VBrCl in No. 8 (pressurized to 2 GPa) was studied in r2SCAN+D3(BJ) (remark: doubtful: differences from other cells or methods may come from unequal k-meshes, smearings or other settings), where its maximum local spin moment equals 2.389 μ_B.